{"formula": "amorphous Y90Hf5Ta5 oxide", "xc": "DFT-r2SCAN", "remark": "a learned potential made the glass", "static dielectric constant": 18.575}
{"formula": "amorphous Ti69Bi31 oxide", "xc": "r2SCAN+rVV10", "remark": "a learned potential made the glass; this method failed its lab check; its conductivities tend to be low", "Allen-Feldman thermal conductivity (600 K) [W/(m K)]": 1.05}
{"formula": "amorphous Zr18.18Al18.18O63.64 (at.%)", "case": "Pt_Al, avg. over sites", "xc": "DFT-HSE06", "remark": "this method failed its lab check; a learned potential made the glass", "transition level above valence band (+1/0) [eV]": 2.30, "transition level below conduction band (+1/0) [eV]": 2.97, "transition level above valence band (0/-1) [eV]": 2.18, "transition level below conduction band (0/-1) [eV]": 3.09, "transition level above valence band (-1/-2) [eV]": 4.15, "transition level below conduction band (-1/-2) [eV]": 1.12}
{"formula": "amorphous Si0.52Al0.48O1.28N0.32", "xc": "r2SCAN+rVV10", "remark": "a learned potential made the glass; this method failed its lab check; its conductivities tend to be low", "Allen-Feldman thermal conductivity at 300 K [W/(m K)]": 1.11, "thermal diffusivity at 300 K [mm²/s]": 0.531}